Simulation summary

r²SCAN+rVV10 predicts that the scandium zirconium nitride ScZrN$_{2}$ (space group No. 166) has a crystal density of 5.86 g/cc, a formation energy ΔE$_{cp}$ relative to the most competing phases of 11 meV atom⁻¹, a cohesive energy E$_{c}$ of 7.12 eV per atom and a density of states at the Fermi level of 0.24 per eV per atom.

DFT-r2SCAN predicts that KNaLaAg(BO$_{3}$)$_{2}$ (space group No. 14) has a crystal density of 4.32 g/cc, a formation energy ΔE$_{cp}$ relative to the most competing phases of 32 meV atom⁻¹ and a cohesive energy E$_{c}$ of 5.61 eV per atom.

DFT-r2SCAN predicts that HgAl$_{2}$Sb$_{2}$Te (space group No. 44) has a crystal density of 5.56 g/cc, a formation energy ΔE$_{cp}$ relative to the most competing phases of 9 meV atom⁻¹ and a cohesive energy E$_{c}$ of 2.76 eV per atom.

DFT-r2SCAN gives MgCdSi2As2P2 (space group P1) a crystal density of 3.78 g/cc, a formation energy ΔE$_{cp}$ relative to the most competing phases of 5 meV atom⁻¹ and a cohesive energy E$_{c}$ of 3.44 eV per atom.

DFT-r2SCAN predicts that the sodium silver fluoride Na$_{6}$AgF$_{12}$ (space group No. 2) has a crystal density of 3.07 g/cc, a formation energy ΔE$_{cp}$ relative to the most competing phases of 33 meV atom⁻¹ and a cohesive energy E$_{c}$ of 3.17 eV per atom.

DFT-r2SCAN gives the vanadium germanide VGe (space group No. 62) a crystal density of 6.45 g/cc, a cohesive energy E$_{c}$ of 4.40 eV per atom and a density of states at the Fermi level of 0.229 per eV per atom.

r²SCAN+rVV10 predicts that the ruthenium aluminum germanide Ru$_{2}$AlGe$_{2}$ (space group No. 116) has a crystal density of 8.24 g/cc, a formation energy ΔE$_{cp}$ relative to the most competing phases of 175 meV atom⁻¹, a cohesive energy E$_{c}$ of 5.36 eV per atom and a density of states at the Fermi level of 0.86 per eV per atom.

DFT-r2SCAN gives TlBa$_{3}$Cu$_{8}$Te$_{2}$Se$_{6}$ (space group No. 123) a crystal density of 6.81 g/cc, a formation energy ΔE$_{cp}$ relative to the most competing phases of 55 meV atom⁻¹, a cohesive energy E$_{c}$ of 3.74 eV per atom and a density of states at the Fermi level of 0.54 per eV per atom.